Computed values

[r²SCAN+U] Tl₇Fe₂F₁₁ [Imm2, #44]: calculated density = 7.88 g cm⁻³, decomposition energy ΔEd (compound minus competing phases) = 9 meV/atom
[DFT (r2SCAN)] Zr₃Rh₃Sn₂Bi [Imm2, #44]: ΔEf = -0.8 eV atom⁻¹
[DFT (r2SCAN)] ordered MgGe₀.₅Si₀.₅O₃ [R3, #146]: ΔEf = -2.6 eV atom⁻¹
[DFT (r2SCAN)] NiFeBO₄ [Pnma, #62]: magnetization M = 0.0 μ_B/atom